- Ga-doped wurtzite Al₀.₆₇Sc₀.₃₃N with Ga on 8.33% of cation sites, (0001) film, in-plane biaxial strain 0%, a single quasi-random Al₂₈Sc₁₆Ga₄N₄₈ configuration, best (lowest) unconstrained path found for reversing P in 48 f.u.: r2SCAN (remark: not checked against measurements) ΔE_sw (switching barrier) 64.9 meV per formula unit
- wurtzite AlN with Sc on 16.7% of the cation sites, (0001) film at +2% biaxial strain, one quasi-random Al40Sc8N48 cell, uniform polarization reversal through the layered hexagonal structure: HSE06 on r2SCAN+rVV10 geometries (remark: not checked against measurements) ΔE_sw (switching barrier) 193.2 meV per formula unit
- wurtzite AlN with Y on 8.33% of the cation sites, stress-free, one quasi-random Al44Y4N48 cell, lowest unconstrained path found for polarization reversal in 48 formula units: PBEsol (remark: not checked against measurements) ΔE_sw (switching barrier) 73.4 meV per formula unit
- polar orthorhombic (Pca21) HfO2 with Ba on 3.12% of the cation sites and compensating vacancies on 1.56% of the O sites, (001) film at -2% biaxial strain, one quasi-random Hf31BaO63 cell, uniform polarization reversal with oxygen crossing the cation planes, through Pbcm: LDA (remark: not checked against measurements) ΔE_sw (switching barrier) 135.6 meV per formula unit, energy of the switched state relative to the initial state, with the dopant sites unchanged -0.2 meV per formula unit, spontaneous polarisation along c, taken as half the switched charge 63.7 μC/cm2
- HfO₂ in the polar orthorhombic Pca2_1 structure with La replacing 3.12% and Sc replacing 3.12% of the cations, charge-balanced by vacancies on 1.56% of the O sites, zero external stress, one special quasi-random Hf₃₀LaScO₆₃ cell, domain-wall-free switching with interchange of the spacer and polar layers: r2SCAN+rVV10 (remark: not checked against measurements; another path to the same state is lower) ΔE_sw (switching barrier) 93.7 meV per formula unit
- polar orthorhombic (Pca21) Hf₀.₅Zr₀.₅O₂ with Mg on 3.12% of the cation sites and compensating vacancies on 1.56% of the O sites, (111) epitaxial film, biaxial strain of -3%, alloy modelled by one Zr₁₆Hf₁₅MgO₆₃ SQS, spatially uniform switching by oxygen transit through the metal planes, via Pbcm: r2SCAN+rVV10 (remark: not checked against measurements) ΔE_sw (switching barrier) 120.9 meV per formula unit, energy of the switched state relative to the initial state, with the dopant sites unchanged 1.5 meV per formula unit, spontaneous polarisation along c, taken as half the switched charge 66.2 μC/cm2, spontaneous polarization along the film normal 40.0 μC/cm2
- oxygen-doped wurtzite Ga₀.₇₅Sc₀.₂₅N (12.5% of the anion sites) with 4.17% compensating cation vacancies, fully relaxed, one Ga₃₄Sc₁₂N₄₂O₆ SQS, uniform switching through the layered hexagonal (P6_3/mmc) structure: PBEsol (remark: not checked against measurements) ΔE_sw (switching barrier) 219.8 meV per formula unit, energy of the switched state relative to the initial state, with the dopant sites unchanged 6.4 meV per formula unit
- polar orthorhombic (Pca21) ZrO₂ with Sr on 3.12% of the cation sites and compensating vacancies on 1.56% of the O sites, Zr₃₁SrO₆₃ SQS (one configuration), (111) film strained biaxially by +1%, collective polarization reversal, o-t-o path: LDA (remark: not checked against measurements) ΔE_sw (switching barrier) 26.4 meV per formula unit, energy of the switched state relative to the initial state, with the dopant sites unchanged 18.7 meV per formula unit, spontaneous polarisation along c, taken as half the switched charge 48.1 μC/cm2
- polar orthorhombic (Pca21) Hf₀.₅Zr₀.₅O₂ with Al on 6.25% of the cation sites and compensating vacancies on 1.56% of the O sites, biaxially strained (-1%) (111) film, single Hf₁₅Zr₁₅Al₂O₆₃ SQS, coherent polarization reversal by exchange of the polar and nonpolar spacer layers: LDA (remark: not checked against measurements) ΔE_sw (switching barrier) 31.7 meV per formula unit, energy of the switched state relative to the initial state, with the dopant sites unchanged 20.6 meV per formula unit, spontaneous polarisation along c, taken as half the switched charge 45.6 μC/cm2
- polar orthorhombic (Pca21) HfO2 with Ce on 37.5% of the cation sites, stress-free, one quasi-random Hf20Ce12O64 cell, lowest unconstrained path found for polarization reversal in 32 formula units: HSE06 on r2SCAN+rVV10 geometries (remark: not checked against measurements; the polar phase is strongly distorted) ΔE_sw (switching barrier) 1.2 meV per formula unit
- polar orthorhombic Hf₀.₅Zr₀.₅O₂ doped with 3.12% Ca (cation-site basis) with both compensating (1.56%) and uncompensated (1.56%) vacancies on the O sites, zero stress, one Zr₁₆Hf₁₅CaO₆₂ SQS supercell, best unconstrained minimum-energy path found for switching 32 f.u.: HSE06 on r2SCAN+rVV10 geometries (remark: not checked against measurements; the saddle is unconfirmed; a path that begins at a vacancy wasn't tried) ΔE_sw (switching barrier) 40.2 meV per formula unit
- Mg-doped wurtzite ZnO with Mg on 16.7% of cation sites, (0001) film, in-plane biaxial strain +1%, a single quasi-random Zn₄₀Mg₈O₄₈ configuration, best (lowest) unconstrained path found for reversing P in 48 f.u.: LDA (remark: not checked against measurements) ΔE_sw (switching barrier) 59.9 meV per formula unit
- polar orthorhombic (Pca21) HfO₂ with Sr on 3.12% of the cation sites and compensating vacancies on 1.56% of the O sites, zero stress, single Hf₃₁SrO₆₃ SQS, homogeneous polarization switching via the tetragonal phase: LDA (remark: not checked against measurements) ΔE_sw (switching barrier) 67.1 meV per formula unit, energy of the switched state relative to the initial state, with the dopant sites unchanged 27.6 meV per formula unit, spontaneous polarisation along c, taken as half the switched charge 51.8 μC/cm2
- ZrO₂ in space group Pca2₁ (No. 29), biaxial strain 0% in the (001) film plane, domain-wall-free switching through Pbcm with oxygen anions penetrating the cation planes: HSE06 on r2SCAN+rVV10 geometries (remark: not checked against measurements) ΔE_sw (switching barrier) 166.8 meV per formula unit
- Al₀.₇₅Sc₀.₂₅N (wurtzite), Ge content 18.8% of cation sites, compensating cation vacancies 6.25% of cation sites, zero stress, one Al₂₄Sc₁₂Ge₉N₄₈ SQS supercell, best unconstrained minimum-energy path found for switching 48 f.u.: PBEsol (remark: not checked against measurements) ΔE_sw (switching barrier) 49.8 meV per formula unit
- Zn-doped wurtzite AlN with 6.25% cation substitution and compensating N vacancies on 2.08% of N sites, fully relaxed, one Al₄₅Zn₃N₄₇ SQS, uniform switching through the layered hexagonal (P6_3/mmc) structure: PBEsol (remark: not checked against measurements) ΔE_sw (switching barrier) 166.6 meV per formula unit, energy of the switched state relative to the initial state, with the dopant sites unchanged 2.3 meV per formula unit
- Ca and Si co-doped wurtzite GaN (4.17% and 4.17% of cation sites, respectively), fully relaxed, one Ga₄₄Ca₂Si₂N₄₈ SQS, uniform switching through the layered hexagonal (P6_3/mmc) structure: HSE06 on r2SCAN+rVV10 geometries (remark: not checked against measurements) ΔE_sw (switching barrier) 474.8 meV per formula unit
- Ce-alloyed polar Pca2₁ ZrO₂ with Ce on 6.25% of cation sites, (001) epitaxial film, biaxial strain of +1%, alloy modelled by one Zr₃₀Ce₂O₆₄ SQS, spatially uniform switching by oxygen transit through the metal planes, via Pbcm: HSE06 on r2SCAN+rVV10 geometries (remark: not checked against measurements) ΔE_sw (switching barrier) 172.9 meV per formula unit
- polar orthorhombic (Pca21) Hf0.5Zr0.5O2 with Sc on 6.25% of the cation sites and compensating vacancies on 1.56% of the O sites, (001) film at -3% biaxial strain, one quasi-random Hf15Zr15Sc2O63 cell, lowest unconstrained path found for polarization reversal in 32 formula units: HSE06 on r2SCAN+rVV10 geometries (remark: not checked against measurements; the path passes a structure below both polar states) ΔE_sw (switching barrier) 27.5 meV per formula unit
- Ge-alloyed polar Pca2₁ ZrO₂ with Ge on 6.25% of cation sites, (111) epitaxial film, biaxial strain of 0%, alloy modelled by one Zr₃₀Ge₂O₆₄ SQS, spatially uniform switching by oxygen transit through the metal planes, via Pbcm: PBEsol (remark: not checked against measurements) ΔE_sw (switching barrier) 149.1 meV per formula unit, energy of the switched state relative to the initial state, with the dopant sites unchanged 0.3 meV per formula unit, spontaneous polarisation along c, taken as half the switched charge 75.9 μC/cm2
- o-HfO₂ (Pca2₁, polar) with 3.12% of O sites vacant and uncompensated, (111) film at -2% biaxial strain, Hf32O62 cell, lowest unconstrained path found for polarization reversal in 32 formula units: r2SCAN+rVV10 (remark: not checked against measurements; a path that begins at a vacancy wasn't tried) ΔE_sw (switching barrier) 28.5 meV per formula unit
- polar orthorhombic (Pca21) Hf₀.₅Zr₀.₅O₂ with Yb on 12.5% of the cation sites and compensating vacancies on 3.12% of the O sites, zero external stress, one special quasi-random Hf₁₄Zr₁₄Yb₄O₆₂ cell, domain-wall-free switching with interchange of the spacer and polar layers: r2SCAN+rVV10 (remark: not checked against measurements) ΔE_sw (switching barrier) 39.7 meV per formula unit, energy of the switched state relative to the initial state, with the dopant sites unchanged 37.4 meV per formula unit, spontaneous polarisation along c, taken as half the switched charge 41.1 μC/cm2
- polar orthorhombic ZrO₂ (space group Pca2_1) with 12.5% of the cations replaced by Gd and 12.5% by Nb, σ = 0, Zr₂₄Gd₄Nb₄O₆₄ SQS (one configuration), homogeneous P reversal through Pbcm, O anions traversing the metal planes: HSE06 on r2SCAN+rVV10 geometries (remark: not checked against measurements) ΔE_sw (switching barrier) 138.2 meV per formula unit
- Sc-doped wurtzite GaN with Sc on 8.33% of cation sites, (0001) film, in-plane biaxial strain -2%, a single quasi-random Ga₄₄Sc₄N₄₈ configuration, best (lowest) unconstrained path found for reversing P in 48 f.u.: LDA (remark: not checked against measurements) ΔE_sw (switching barrier) 119.5 meV per formula unit
- polar orthorhombic (Pca21) Hf₀.₅Zr₀.₅O₂ with Gd on 6.25% of the cation sites and compensating vacancies on 1.56% of the O sites, biaxially strained (-1%) (111) film, single Hf₁₅Zr₁₅Gd₂O₆₃ SQS, coherent polarization reversal by exchange of the polar and nonpolar spacer layers: LDA (remark: not checked against measurements) ΔE_sw (switching barrier) 42.8 meV per formula unit, energy of the switched state relative to the initial state, with the dopant sites unchanged 21.2 meV per formula unit, spontaneous polarisation along c, taken as half the switched charge 52.7 μC/cm2
- polar orthorhombic (Pca21) ZrO₂ with Sc on 6.25% of the cation sites and compensating vacancies on 1.56% of the O sites, (111) epitaxial film, biaxial strain of -1%, alloy modelled by one Zr₃₀Sc₂O₆₃ SQS, spatially uniform switching by oxygen transit through the metal planes, via Pbcm: r2SCAN (remark: not checked against measurements) ΔE_sw (switching barrier) 138.9 meV per formula unit, energy of the switched state relative to the initial state, with the dopant sites unchanged 4.0 meV per formula unit, spontaneous polarisation along c, taken as half the switched charge 66.7 μC/cm2
- polar orthorhombic (Pca21) ZrO₂ with Pb on 9.38% of the cation sites and compensating vacancies on 4.69% of the O sites, zero stress, one Zr₂₉Pb₃O₆₁ SQS supercell, best unconstrained minimum-energy path found for switching 32 f.u.: r2SCAN (remark: not checked against measurements) ΔE_sw (switching barrier) 45.5 meV per formula unit
- polar orthorhombic HfO₂ (space group Pca2_1) with 3.12% of the cations replaced by Sc and 3.12% by Nb, zero external stress, one special quasi-random Hf₃₀ScNbO₆₄ cell, domain-wall-free switching with interchange of the spacer and polar layers: r2SCAN+rVV10 (remark: not checked against measurements; another path to the same state is lower) ΔE_sw (switching barrier) 86.4 meV per formula unit
- Zn and Nb co-doped wurtzite GaN (33.3% and 16.7% of cation sites, respectively), zero stress, one Ga₂₄Zn₁₆Nb₈N₄₈ SQS supercell, best unconstrained minimum-energy path found for switching 48 f.u.: LDA (remark: not checked against measurements) ΔE_sw (switching barrier) 59.6 meV per formula unit
- Hf₀.₅Zr₀.₅O₂ in space group Pca2₁ (No. 29), (001) film, in-plane biaxial strain 0%, a single quasi-random Hf₁₆Zr₁₆O₆₄ configuration, best (lowest) unconstrained path found for reversing P in 32 f.u.: r2SCAN+rVV10 (remark: not checked against measurements) ΔE_sw (switching barrier) 35.5 meV per formula unit
- B-doped wurtzite Al₀.₇₅Sc₀.₂₅N with B on 2.08% of cation sites, zero stress, one Al₃₅Sc₁₂BN₄₈ SQS supercell, best unconstrained minimum-energy path found for switching 48 f.u.: r2SCAN+rVV10 (remark: not checked against measurements) ΔE_sw (switching barrier) 68.4 meV per formula unit
- polar orthorhombic (Pca21) Hf₀.₅Zr₀.₅O₂ with Ca on 3.12% of the cation sites and compensating vacancies on 1.56% of the O sites, biaxially strained (0%) (001) film, single Zr₁₆Hf₁₅CaO₆₃ SQS, coherent polarization reversal by exchange of the polar and nonpolar spacer layers: HSE06 on r2SCAN+rVV10 geometries (remark: not checked against measurements) ΔE_sw (switching barrier) 52.5 meV per formula unit